Simulation summary

OFR2 predicts that Ba$_3$NiO$_6$Zn$_2$ (#5) has a magnetic moment of 0.17 μB per atom. vdW-DF2 predicts that the (100) surface of CaNiO$_3$ (#140) (10.1-Å-thick slab) has a magnetic moment of 0.05 μB per atom. HSE06 hybrid DFT predicts that Ba$_2$O$_9$SrV$_3$ (#164) (remark: doubtful) has a magnetic moment of 0.07 μB per atom. HSE06 hybrid DFT predicts that NbVSn2S6Se2 (Cm) has a magnetic moment of 0.17 μB per atom. AM05 predicts that the (110) surface of AlCrHfRu (#216) (15.4-Å-thick slab) has a magnetic moment of 0.76 μB per atom. DFT (PBEsol) predicts that the (100) surface of Al$_3$CoRu$_2$ (#129) (4.1-Å-thick slab) has a magnetic moment of 0.28 μB per atom. WC gives CoF$_6$MgSn (#149) a magnetic moment of 0.33 μB per atom. r2SCAN meta-GGA gives the (110) surface of CoIrSc$_2$ (#225) (6.7-Å-thick slab) (remark: doubtful) a magnetic moment of 0.15 μB per atom. r2SCAN meta-GGA predicts that the (11-20) surface of Fe$_4$Ni$_3$ (#160) (6.2-Å-thick slab) has a magnetic moment of 1.99 μB per atom. DFT-LDA gives the (11-20) surface of Cr4InAlC2 (P-6m2) (7.2 Å film) (remark: doubtful) a magnetic moment of 0.48 μB per atom. r2SCAN meta-GGA predicts that the (11-20) surface of CuGaMn (#187) (10.2-Å-thick slab) has a magnetic moment of 1.23 μB per atom. HSE06 hybrid DFT gives the (10-10) surface of Br$_6$CoCs$_2$Sc (#164) (6.6-Å-thick slab) a magnetic moment of 0.20 μB per atom. DFT (PBEsol) gives Br$_6$CsMnY (#149) a magnetic moment of 0.56 μB per atom. HSE06 hybrid DFT gives Ba$_2$SSe$_3$V (#4) a magnetic moment of 0.14 μB per atom. SCAN+rVV10 gives MnS2 (P-3m1) a magnetic moment of 1.00 μB per atom. HSE06 hybrid DFT predicts that the (11-20) surface of F$_6$FrOs (#148) (8.1-Å-thick slab) has a magnetic moment of 0.38 μB per atom. HISS predicts that the (11-20) surface of BaF$_6$Mo (#166) (3.7-Å-thick slab) has a magnetic moment of 0.25 μB per atom. r²SCAN+rVV10 gives the (100) surface of CrKNa$_2$O$_4$ (#121) (5.7-Å-thick slab) a magnetic moment of 0.12 μB per atom. DFT (PBEsol) gives GaNiPt$_4$ (#65) a magnetic moment of 0.10 μB per atom. HSE03 predicts that the (10-10) surface of Co$_2$Sc (#194) (12.4-Å-thick slab) has a magnetic moment of 0.91 μB per atom. DFT (PBEsol) predicts that the (101) surface of Ni$_8$Ti (#139) (12.7-Å-thick slab) has a magnetic moment of 0.25 μB per atom. DFT-LDA gives a (11-20) film of LaCrAs2 (about 8 Å thick (on the ordered crystal's own axes)) a magnetic moment of 0.72 μB per atom. DFT (PBEsol) predicts that the (11-20) surface of HoKS$_2$ (#166) (4.0-Å-thick slab) (remark: not the ground state) has a magnetic moment of 1.00 μB per atom. r2SCAN meta-GGA gives the (110) surface of Ca2Ru3O8 (C2/m) (14.9 Å film) a magnetic moment of 0.26 μB per atom.